AlHCl<sub>2</sub> on Cu(111) by rev-vdW-DF2 => d(Al_ads–Cu_surf), shortest 2.42 Å, d(Cl_ads–Cu_surf), shortest 2.59 Å, d(H_ads–Cu_surf), shortest 1.62 Å, d<sub>max</sub>(Al-Cl) within the adsorbate 2.19 Å, length of the Al–H bond in the adsorbed state 1.79 Å